DFT results

crystal  space group  system  functional  remark  result
delafossite CuGaO2  R-3m  Nb substituting for Ga, 14.3% Nb  hybrid DFT (HSE06)  doubtful  net spin magnetic moment per cell 2 μ_B
Rh2Si(100) slab  Pnma, no. 62  10.7 Å film  MACE-MPA-0 (machine-learned potential)  -  surface energy per unit area 2.26 J/m2
Ti3Co5Al2  P4/mmm  -  DFT (r2SCAN)  -  DOS within ~0.2 eV of EF 0.352 states/eV per atom; spin polarisation near the Fermi level 78.82 %; maximum local spin moment 1.341 μ_B
CsRbY2Se4  P-6m2  (11-20) surface, 10.4 Å film  N12-SX  -  theoretical band-gap energy 2.75 eV
lithium hexachloroiridate(IV)  R-3, no. 148  -  r2SCAN+D3(BJ)  -  lattice parameter a 6.139 Å; cell parameter along the c axis 16.78 Å; density ρ 3.810 g/cc; average nearest-neighbor distance 2.370 Å; mean nearest-neighbour (NN) distance of chlorine for a coordination number of 3 2.445 Å
CCrNTi  P4mm, no. 99  -  hybrid DFT (HSE06)  -  DOS within ~0.2 eV of EF 0.209 states/eV per atom; spin polarisation near the Fermi level 35.20 %; maximum local spin moment 2.478 μ_B
HfZr2NbS8  C2/m  -  DFT (r2SCAN)  -  theoretical band-gap energy 0.00 eV
Ir3La2MnSi4  P-4m2, no. 115  neutral iridium-site vacancy (V_Ir) (4-fold site), 30-atom cell, from the pure elements  DFT (r2SCAN)  -  formation energy E_f 2.50 eV
K2CuP  Cmcm  Ag substituting for Cu, 1 in 8  r2SCAN+rVV10  -  ΔE_sub 0.02 eV
ordered HfCuGe0.5Si0.5Bi  P-4m2, no. 115  -  MS-PBEl  -  DOS within ~0.4 eV of EF 0.293 states/eV per atom
AgAuMn(110) slab  I4mm, no. 107  11.8 Å film  MS-PBEl  -  spin polarisation near the Fermi level -25.59 %; maximum local spin moment 4.297 μ_B
PtRu3Si4Y2  P-4m2, no. 115  -  r2SCAN-L  -  DOS within ~0.4 eV of EF 0.441 states/eV per atom
AlCr(101) slab  P4/nmm, no. 129  10.6 Å film  hybrid DFT (HSE06)  -  DOS within ~0.2 eV of EF 0.344 states/eV per atom
Sc5Te2  Cmcm, no. 63  neutral tellurium interstitial (Te_i), 28-atom cell  SG4  -  DOS within ~0.4 eV of EF 0.959 states/eV per atom
ordered Mg0.75Hg0.25Te0.75Se0.25  R3m, no. 160  -  PET-OMat-S (machine-learned potential)  -  volume 33.1 A^3/atom
ordered Hf0.5Zr0.5V2  F-43m, no. 216  neutral vanadium-site vacancy (v_V), 24-atom cell  DFT (r2SCAN)  -  average outward movement of the atoms coordinating the defect site -0.150 Å; maximum atomic displacement in the host lattice 0.184 Å
GaYb  Pm-3m, no. 221  -  DFT (r2SCAN)  -  lattice parameter a 3.550 Å; density ρ 9.010 g/cc; average nearest-neighbor distance 3.075 Å; minimum interatomic distance 3.075 Å
RuSeTe  P21/c  (001) surface, 12.3 Å film  LAK  doubtful: it includes the strain energy of another functional's geometry  surface energy per unit area 0.63 J/m2
GaGeN2Ti4  P-6m2, no. 187  substitutional zinc impurity at the gallium site (Zn_Ga), 1 in 4  DFT (LDA)  doubtful: it includes the strain energy of another functional's geometry  ΔE_sub 0.71 eV
K2CdSn  Cmcm  neutral Sn-on-Cd antisite, 32-atom cell, from the pure elements  SCAN+rVV10  doubtful: it includes the strain energy of another functional's geometry  formation energy E_f 0.46 eV
SbScSr(100) slab  P4/nmm, no. 129  4.5 Å film  DFT (r2SCAN)  -  surface energy per unit area 0.78 J/m2
Zr4GaSi  P4/mcc  -  SevenNet-0 (machine-learned potential)  -  bulk modulus 109 GPa
Li2O  Fm-3m  (110) surface, 4.9 Å film  SCAN  -  valence band maximum below the vacuum level 5.03 eV
AgAuBr2Cl4Cs2  Fmmm, no. 69  -  optB88-vdW  -  enthalpy of formation -1.48 eV atom⁻¹